DFT results

Hf5Zr7Fe2Ni2 (C2, monoclinic)
functional: SOGGA
remark: doubtful: it includes the strain energy of another functional's geometry
mixing enthalpy with respect to I4/mmm Hf6FeNi and I4/mmm Zr6FeNi: 15.04 meV atom⁻¹